First-principles data

a V_O carrying 2 extra F atoms near the amorphous SiO2/orthorhombic Hf0.5Zr0.5O2(100) interface (5.7 Å into the a-SiO2 from interface 1) was studied in HSE06 (remark: one site in one model; not checked against measurements), where its binding energy (positive if bound) relative to 2 separate atoms of interstitial F 5.9 Å into the amorphous SiO2 (Fermi level at the CBM of orthorhombic Hf0.5Zr0.5O2) equals 1.77 eV.